Computed values

1. MnNbNiPt (space group Pmmm): r²SCAN volume per atom 14.0 A^3/atom
2. Ba3Pd2Zn9 (space group Immm): r²SCAN absorption cross section per unit volume of a small sphere in water from 400 to 700 nm 25 μm²/μm³, absorption cross section per unit volume of a small sphere in water from 700 to 1350 nm 5.0 μm²/μm³
3. La8Ag2Au (space group C2/m): r²SCAN interband imaginary permittivity ε″ at 0.5 eV 90, interband imaginary permittivity ε″ at 0.75 eV 66, interband imaginary permittivity ε″ at 1 eV 49, interband imaginary permittivity ε″ at 1.25 eV 39, interband imaginary permittivity ε″ at 1.5 eV 32, interband imaginary permittivity ε″ at 2 eV 20
4. K4PaTa3O12 (space group Im-3m): r²SCAN volume per atom 13.6 A^3/atom
5. Pt2Au7 (space group P-62m): r²SCAN enthalpy of formation 0.07 eV per atom
6. Ir2Si3 (space group P63/mmc): r²SCAN avg. Bader vol. (Ir) 22.6 Å³, avg. Bader vol. (Si) 10.3 Å³
7. Au6Ca3Ge4Mg (space group Imm2): r²SCAN average net Bader charge per Ca atom 1.44 e, average net Bader charge per Mg atom 1.60 e, average net Bader charge per Au atom -0.86 e, average net Bader charge per Ge atom -0.19 e
8. AgBaGa (space group P213): r²SCAN stiffness matrix element C11 54.2 GPa, stiffness matrix element C12 36.3 GPa, stiffness matrix element C44 17.7 GPa
9. CrMnRu2 (space group Amm2): r²SCAN shear modulus G 103 GPa, modulus of elasticity 260 GPa, Poisson's coefficient ν 0.26, density ρ 9.63 g/cm³, bulk modulus of elasticity 181 GPa, Ranganathan–Ostoja-Starzewski anisotropy index 0.53
10. FeGe2MnSc2 (space group Ibam): r²SCAN maximum local spin magnetic moment μ_spin within a sphere 3.56 Bohr magnetons
11. Ge4MgSc4 (space group Pnma): r²SCAN avg. Bader vol. (Sc) 12.1 Å³, avg. Bader vol. (Mg) 6.1 Å³, avg. Bader vol. (Ge) 29.6 Å³
12. Al4Ir3Pt (space group P4/mmm): r²SCAN enthalpy of formation -1.02 eV per atom